First-principles data

Q: What does harmonic phonons (r2SCAN+U, with PBEsol+U's Born charges) give for Li₃CoF₅ (space group P3, trigonal)?
A: The r2SCAN+U frequency of the lowest zone-center optical mode (imaginary reported as negative) is 90 1/cm, the highest zone-centre mode frequency from r²SCAN+U, neglecting LO–TO splitting is 617 1/cm, the min ωph(q) over cell-doubling q (r2SCAN+U, < 0 if imaginary) is 47 1/cm, the wavenumber of the largest imaginary mode at the r²SCAN+U level (written as negative, 0 if absent) is 0 1/cm, the maximum phonon frequency (r2SCAN+U) is 637 1/cm and the centroid of the r2SCAN+U phonon DOS is 303 1/cm.

Q: What does harmonic phonons (r2SCAN+U, with PBE+U's Born charges) give for K₂LiVF₆ (space group Fm3̄m, cubic)?
A: The r2SCAN+U frequency of the lowest zone-center optical mode (imaginary reported as negative) is 88 1/cm, the highest zone-centre mode frequency from r²SCAN+U, neglecting LO–TO splitting is 542 1/cm, the min ωph(q) over cell-doubling q (r2SCAN+U, < 0 if imaginary) is 75 1/cm, the wavenumber of the largest imaginary mode at the r²SCAN+U level (written as negative, 0 if absent) is 0 1/cm, the maximum phonon frequency (r2SCAN+U) is 592 1/cm and the centroid of the r2SCAN+U phonon DOS is 249 1/cm.